Computed values

TaSi2 (space group P6222), Co on Si's site / DFT (r2SCAN) (remark: it's magnetic in only some functionals) / relaxation volume (243-site supercell) 0.7 Å³ / distance from the defect atom to the nearest Si atom 2.47 Å / Bader charge of the Co defect atom -0.23 e / local magnetic moment of the Co defect atom along the cell's 1.46 μB